{"formula": "monoclinic CuTaO3", "sg": "C2/m, monoclinic", "xc": "DFT (r2SCAN)", "hole effective mass along a direction 23° from [101] [m_e]": 14, "hole eff. mass (b direction) [m_e]": 23, "hole effective mass along a direction 4° from [10−1] [m_e]": 37}
{"formula": "BaSbO3", "sg": "C2/m", "xc": "DFT (r2SCAN)", "hole effective mass along the c axis [m_e]": 0.52, "hole eff. mass (b direction) [m_e]": 0.53, "mh* normal to the bc plane [m_e]": 1.3}
{"formula": "tetragonal Na2LiAsSe4", "sg": "I-4, tetragonal", "xc": "r2SCAN+rVV10", "basal-plane hole effective mass [m_e]": 1.7, "hole effective mass along the c axis [m_e]": 0.73}
{"formula": "monoclinic Hg2SIBr", "sg": "C2/m, monoclinic", "xc": "r2SCAN+rVV10", "hole eff. mass (b direction) [m_e]": 0.54, "effective hole mass parallel to a [m_e]": 7.2}
{"formula": "CsMnNpS3", "sg": "P21/m", "xc": "r2SCAN+rVV10", "hole eff. mass (b direction) [m_e]": 0.29, "effective hole mass parallel to a [m_e]": 18}
{"formula": "tetragonal Ra2Ca2P2O", "sg": "I4/mmm, tetragonal", "xc": "r2SCAN+rVV10", "basal-plane hole effective mass [m_e]": 0.32, "hole effective mass along the c axis [m_e]": 1.6}
{"formula": "YSF", "sg": "Pnma", "xc": "DFT (r2SCAN)", "hole eff. mass (b direction) [m_e]": 0.69, "hole effective mass along the c axis [m_e]": 0.71}
{"formula": "tetragonal YAgTe2", "sg": "P-421m, tetragonal", "xc": "r2SCAN+rVV10", "basal-plane hole effective mass [m_e]": 0.50, "hole effective mass along the c axis [m_e]": 0.36}
{"formula": "C8H9NS", "sg": "P21/c", "xc": "r2SCAN+rVV10", "hole effective mass at 14° from the normal to the ab plane [m_e]": 3.5, "hole eff. mass (b direction) [m_e]": 11, "mh* (14° from a) [m_e]": 12}
{"formula": "NiGa2TeO6", "sg": "C2/c", "xc": "r2SCAN+U", "mh at 14° to the (100) plane normal [m_e]": 2.0, "hole eff. mass (b direction) [m_e]": 5.5, "hole band mass in a direction inclined at 14° to [001] [m_e]": 8.4}
{"formula": "triclinic Ba9Nb2O(CN2)N8", "sg": "P-1, triclinic", "xc": "DFT (r2SCAN)", "hole effective mass along a direction 21° from [110] [m_e]": 12, "hole effective mass at 11° from the normal to the ab plane [m_e]": 15, "hole effective mass along a direction 8° from [1−10] [m_e]": 18}
{"formula": "Rb3Ca2RhO6", "sg": "C2/m", "xc": "DFT (r2SCAN)", "mh* (8° from a) [m_e]": 5.5, "hole eff. mass (b direction) [m_e]": 9.2, "hole effective mass at 8° from the normal to the ab plane [m_e]": 14}
{"formula": "tetragonal CaAgAsO4", "sg": "I-4, tetragonal", "xc": "DFT (r2SCAN)", "basal-plane hole effective mass [m_e]": 6.7, "hole effective mass along the c axis [m_e]": 5.9}
{"formula": "rhombohedral PbTa3(PO4)6", "sg": "R3, rhombohedral", "xc": "DFT (r2SCAN)", "basal-plane hole effective mass [m_e]": 13, "hole effective mass along the c axis [m_e]": 9.8}
{"formula": "monoclinic Cs2RbK3F6", "sg": "C2/m, monoclinic", "xc": "DFT (r2SCAN)", "hole eff. mass (b direction) [m_e]": 8.0, "hole effective mass along the c axis [m_e]": 10}
{"formula": "monoclinic NaLiScCl5", "sg": "C2/c, monoclinic", "xc": "r2SCAN+rVV10", "hole band mass in a direction inclined at 12° to [001] [m_e]": 1.7, "mh at 12° to the (100) plane normal [m_e]": 4.9, "hole eff. mass (b direction) [m_e]": 5.6}